Computed values

At the r2SCAN-D4//PBE0-D3(BJ) level, the gas-phase reaction Cr(CO)5(NCMe) → Cr(CO)4(NCMe) + CO (NCMe: acetonitrile) (remark: this method missed its lab check) shows a reaction enthalpy for bond cleavage at 298 K of 167.4 kJ/mol.

According to binary-encounter-Bethe (BEB) theory on Hartree-Fock orbitals with an ωB97M-V threshold, gaseous VCl2 (name: vanadium dichloride) (remark: not checked against measurements; Hartree-Fock's electronic state may differ from DFT's) has a Maxwellian electron-impact ionization rate coefficient at Te = 2 eV of 1.9e-16 m³/s, a Maxwellian electron-impact ionization rate coefficient at Te = 3 eV of 1.8e-15 m³/s, a Maxwellian electron-impact ionization rate coefficient at Te = 5 eV of 1.3e-14 m³/s and a Maxwellian electron-impact ionization rate coefficient at Te = 10 eV of 6.8e-14 m³/s.

At the scalar-relativistic LDA level, a neutral Mg atom interacting with a neutral Hf atom in vacuum (lowest state found, E(AB) − E(A) − E(B)) (remark: not checked against measurements; lacks spin-orbit coupling, which matters here) shows an interaction energy at a separation of 2.6 Å of -0.553 eV and an interaction energy at a separation of 2.8 Å of -0.722 eV.

At the r2SCAN + Boltzmann transport with electron-phonon scattering level, Hf₂CoP [P2₁/m] (c > a > b) (remark: this method missed its lab check on Hall coefficients for a constant mean free path) shows an ordinary Hall coefficient R0 in the weak-field limit at 295 K, averaged over directions (negative for electron-like carriers) of 0.492 ×10⁻¹⁰ m³/C and a phonon-limited Hall mobility at 295 K from direction-averaged transport coefficients of 1.1 cm²/(V s).